Formula, Space group, Functional, Result
perovskite cerium scandate, -, r2SCAN+U, total magnetic moment per atom 0.00 μ_B/atom
tetragonal Cs2AgAlF6, P4/mmm, r²SCAN, E_form -3.01 eV atom⁻¹